Calculated properties

Task: estimate the HSE06 hybrid DFT result for a two-dimensional (2D) nanosheet of Fe2Ga2S5 (space group P63/mmc, hexagonal) (1 layer) (remark: not the ground state; doubtful: it includes the strain energy of another functional's geometry).
Answer: E_form -0.8 eV atom⁻¹